Calculated properties

compound; space group; case; functional; HSE06 refractive index at 589 nm (for photon energies below the direct gap); 589 nm birefringence with the HSE06 hybrid functional (if the photon energy is less than the direct gap)
alpha-CaF2; -; wavelength: 589; HSE06 with independent particles, at 589 nm; 1.45; 0.000
orthorhombic TiGeO4; #65; wavelength: 589; HSE06 with independent particles, at 589 nm; 2.19; 0.156